DFT results

| crystal | symmetry | theory | result |
|---|---|---|---|
| (100) C15 Laves phase CeIr2 surface | - | r2SCAN | electron work function 3.50 eV |
| (110) cubic Sr8Al7 surface | #198 | r2SCAN | surface energy σ 0.65 J/m^2 |
| orthorhombic Bi16Mg7InO48 | #69 | r²SCANh | calculated E_gap 0.00 eV |
| tetragonal Zr3In2Al | #123 | r2SCAN | ρ 6.97 g/cm^3; signed distance to the hull of all other phases (positive above) 19 meV/atom; cohesive energy of the solid 4.69 eV per atom; total DOS at the Fermi energy 0.61 per eV per atom |
| triclinic Sr8CaHg7S16 | #2 | r2SCAN | r2SCAN high-frequency relative permittivity 5.18 |
| rhombohedral NaGdO2 | #166 | HSE06 | calculated min. direct gap 5.64 eV |
| monoclinic Gd5Ru2O12 | #12 | r2SCAN | volume 13.6 Å³/atom |
| CsInI2 | P21/c | r²SCAN+rVV10 | ρ 4.54 g/cm^3; signed distance to the hull of all other phases (positive above) 39 meV/atom; cohesive energy of the solid 2.69 eV per atom |